First-principles data

- monoclinic ZrO2 [P21/c], Si on Zr's site next to Ti on Zr's site, charge -1, spin 1/2, about C1 symmetry, nucleus: Zr with 7 O at 2.06 to 2.29 Å, 3.34 Å from the atom with the most spin: hybrid DFT (HSE06) (remark: hardly checked against measurements for such a metal; the isotropic part is numerically unsure by about 3 MHz; the isotropic part lacks core polarization) principal ⁹¹Zr hyperfine value (smallest in size) -5.46 MHz, principal ⁹¹Zr hyperfine value (middle in size) -6.30 MHz, principal ⁹¹Zr hyperfine value (largest in size) -6.71 MHz